Computed values

When Si on Al's site next to a vacancy of As in zinc-blende AlAs in F-43m (charge 0, atom: As with 3 Al at 2.45 to 2.47 Å and 1 Si at 2.46 Å, 2.5 Å from the defect) is calculated with r²SCAN (remark: the vacancy's electrons may be shared out unevenly), the As Bader charge q (ground state) is -1.73 e and the As Bader charge variation ΔQ with respect to the perfect lattice is 0.26 e.